Simulation summary

| crystal | symmetry | theory | remark | ΔHf [eV per atom] | measured |
|---|---|---|---|---|---|
| dizirconium silicide | P63/mmc, No. 194 | HSE06 | doubtful: it includes the strain energy of another functional's geometry | -0.66 | Zr2Si (CuAl2 type, I4/mcm): formation enthalpy -50 kcal/mol (298 K) |
| Hg3S2Se | C2/c, No. 15 | AM05 | doubtful: it includes the strain energy of another functional's geometry | -0.11 | - |
| PbRhCl6 | R-3m, No. 166 | SevenNet-l3i5 (machine-learned potential) | doubtful: it relaxed to a cell whose proportions differ from the given one's by over 8% | -0.73 | - |
| SnPt2S2Te3Se | Cm, No. 8 | HSE06+D3(BJ) | doubtful: it relaxed to a cell whose proportions differ from the given one's by over 8% | -0.46 | - |
| Li2Sn2BrCl5 | P1, No. 1 | MACE-MPA-0 (machine-learned potential) | - | -1.41 | - |
| YCuSe2 | R-3m | rev-vdW-DF2 | - | -1.12 | - |
| In2TaAlB8 | P6/mmm, No. 191 | AM05 | - | 0.02 | - |
| ZrTiV2N4 | Pmmm, No. 47 | PBEsol | - | -1.46 | - |
| InAl3BN5 | R3m, No. 160 | HSE06 | doubtful: it includes the strain energy of another functional's geometry | -0.79 | - |
| SrGa2Bi | P4/mmm | HSE06 | - | -0.32 | - |
| platinum manganese | Pmma, No. 51 | PET-OMat-S (machine-learned potential) | doubtful: it relaxed to a cell whose proportions differ from the given one's by over 8% | -0.36 | - |
| potassium nitrite | Cm, No. 8 | MACE-MPA-0 (machine-learned potential) | - | -1.11 | formation enthalpy -370.2 kJ/mol (monoclinic, 298 K) |